r2SCAN+D3(BJ)-ATM predicts that Mg$_{3}$In$_{2}$O$_{6}$ (R3m) has a heat of formation of -2.4 eV/atom.
r2SCAN+D4 gives BeZn3Se4 (P-43m) (remark: doubtful: it includes the strain energy of another functional's geometry) a heat of formation of -0.9 eV/atom.
HSE06 gives WMoSi2 (P4mm) a heat of formation of -0.3 eV/atom.
HSE06 predicts that AuCdAlS$_{3}$ (Cm) has a heat of formation of -0.7 eV/atom.
PBEsol predicts that TiMoGe2 (Imm2) has a heat of formation of -0.2 eV/atom.
HSE06 predicts that TiSi$_{3}$O$_{8}$ (P-4) has a heat of formation of -3.0 eV/atom.
PBEsol predicts that Ga2Al3P2N3 (R3m) has a heat of formation of -0.5 eV/atom.
HSE06 gives SrAgSi$_{3}$ (I4mm) a heat of formation of -0.2 eV/atom.